First-principles data

monoclinic (P21/c) HfO2 with Mg on 3.12% of the cation sites and compensating vacancies on 1.56% of the O sites, clamped to the polar phase's (111) plane at 0% biaxial strain, in its own lowest orientation, one quasi-random Hf31MgO63 cell / r2SCAN+rVV10 (remark: not checked against measurements; the monoclinic phase is strongly distorted) / mean static permittivity (at fixed strain): 25.4 / static permittivity normal to the film (at fixed strain, with its long axis at about 55° to the film's normal, its twofold axis at about 55° to the film's normal and the normal within its acute angle): 20.3 / mean optical permittivity: 4.49 / lowest principal static permittivity (at fixed strain): 15.2 / middle principal static permittivity (at fixed strain): 21.8 / highest principal static permittivity (at fixed strain): 39.4
WOCl4 adsorbed on hydroxylated anatase TiO2(001), with 4.7 terminal OH per nm², coverage 0.78 per nm², intact / RPBE-D3//r2SCAN+rVV10 (remark: not checked against measurements; the real surface's reconstruction is left out) / adsorption energy (negative if bound): -0.53 eV